First-principles data

| Formula | Symmetry | System | Theory | Remark | WF [eV] |
|---|---|---|---|---|---|
| niobium nickel arsenide NbNiAs | - | film with its surfaces parallel to the (100) planes, approx. thickness 9 Å, P instead of the outermost As | r2SCAN | - | 4.86 |
| Ti-Cu compound Ti3Cu2 | I4/mmm, tetragonal | (110) face, film thickness 4.3 Å | PBEsol | - | 4.40 |
| Au-Ag compound AuAg4 | - | film with its surfaces parallel to the (10-11) planes, roughly 10 Å in thickness, a {733} face of the cubic parent, outermost silver substituted with indium | r2SCAN | doubtful | 4.31 |
| silver copper oxide AgCuO2 | P21/c, monoclinic | (001) face, film thickness 9.6 Å | HISS+SOC | - | 5.94 |
| Mo-Ni compound Mo2Ni | I4/mcm, tetragonal | (101) face, film thickness 5.5 Å | PBEsol | - | 4.63 |
| Au-Ag-Cu compound AuAgCu2 | Pmmm, orthorhombic | (110) face, film thickness 6.6 Å | HSE06 | - | 4.68 |
| Mg-Y compound MgY2 | Cmcm, orthorhombic | (001) face, film thickness 13.5 Å | PBEsol | - | 3.47 |
| Mo2SSe2Te | - | Sb_Te defect in a sheet, dopant: Sb, 25% | LDA | doubtful | 5.37 |
| Co-Cu-Al compound CoCu3Al4 | P4/mmm, tetragonal | (110) face, film thickness 10.3 Å | WC | doubtful | 4.55 |
| Ag2Sn | - | (100) film, about 7 Å thick, with In for the outermost Sn | r2SCAN | doubtful | 4.02 |
| Ti-Rh-Cu-Sn compound TiRhCuSn | F-43m, cubic | (110) face, film thickness 4.4 Å | r2SCAN | - | 4.42 |
| VZrCN(11-20) | R-3m, rhombohedral | film thickness 6.2 Å | r2SCAN | - | 3.37 |
| Ca-Au-Al compound CaAu2Al | Pnma, orthorhombic | (100) face, film thickness 11.2 Å | LDA | - | 4.24 |
| Y-Zn-Ga compound Y4ZnGa3 | Imm2, orthorhombic | (100) face, film thickness 7.9 Å | PBEsol | - | 3.16 |
| Ba-Pt-Ga compound Ba2PtGa | R3m, rhombohedral | (11-20) face, film thickness 6.7 Å | PBEsol | - | 2.60 |
| CrCo5 | C2/m | (100) surface, 11.0 Å film | r2SCAN | doubtful | 4.46 |
| Y2GaTe | Cmcm | (001) surface, 8.2 Å film | HISS | - | 3.24 |
| Mo-Al compound MoAl | - | film with its surfaces parallel to the (100) planes, with a thickness of about 8 Å | r2SCAN | - | 4.11 |
| TaMo3 | Fm-3m | (110) surface, 13.4 Å film | PBEsol | - | 4.59 |
| Ca3RhSn3 | C2/m | (110) surface, 8.4 Å film | PBEsol | - | 2.56 |
| Co-Pt compound CoPt3 | R-3m, rhombohedral | (11-20) face, film thickness 5.4 Å | HSE12s | - | 5.10 |
| Zr-Ta-Ir compound ZrTaIr2 | P4/mmm, tetragonal | (110) face, film thickness 6.3 Å | optB88-vdW | - | 3.80 |
| Y5RhAu4 | P4/mmm | (110) surface, 7.5 Å film | HSE06 | - | 3.30 |
| Sc-Ru-Cu compound Sc8RuCu2 | C2/m, monoclinic | (110) face, film thickness 13.4 Å | HSEsol | - | 3.21 |